With r2SCAN, we obtain for As substituting for Al at the unstable stacking fault for 1/6[112̄] slip on (111) in cubic Al (Fm3̄m) a distance from As to its nearest atom (on the site nearest the fault plane) of 2.806 Å, a distance from As to its nearest atom (far from the fault) of 2.844 Å and a relaxation volume (far from the fault) of 2.9 Å³.
With r2SCAN, we obtain for As on Ga's site at the Ga core of the 30° Shockley partial in GaAs (F-43m) (Burgers vector 1/6⟨112⟩, line along ⟨110⟩, glide plane (111), core structure: glide set, with its core atoms paired along the line, one defect per 16.0 Å of line) a distance from As to its nearest atom (at the core, charge +2) of 2.43 Å, a Löwdin charge of As (at the core, charge +2) of 0.20 e, a distance of its best site from the core's centre (charge +2) of 0.8 Å and an excess Voronoi volume of its best site in the clean core (charge +2) of -1.0 %.
Calculations on As substituting for P at the Ga core of the Lomer edge dislocation in cubic GaP (F4̄3m) (Burgers vector 1/2⟨110⟩, line along ⟨110⟩, glide plane (001), core structure: 5/7 ring, one defect per 15.4 Å of line) with r2SCAN (remark: the crystal between the cell's cores is strongly sheared) yield a distance from As to its nearest atom (in the bulk, charge 0) of 2.42 Å, a Löwdin charge of As (in the bulk, charge 0) of -0.06 e and a relaxation volume (in the bulk, charge 0) of 4.7 Å³.